Formula; Case; Method; Remark; Core-level F 1s binding-energy shift relative to F bonded to Cl in gaseous ClF₃, a mean over 3 such atoms [eV]
HfO₂(001) (monoclinic, hydroxylated, bridging OH at 7.6 nm⁻²); "F atom (in ClF2; bonded to Cl) of reacted ClF3 (split into ClF2 (on Hf and O) and F (on Hf)), θ = 0.95 nm⁻²"; PBEsol ΔSCF on r²SCAN+rVV10 geometries; "not checked against measurements; other products may be lower; less sure, as electrons probably drifted into a level that the hole pulls down"; -1.94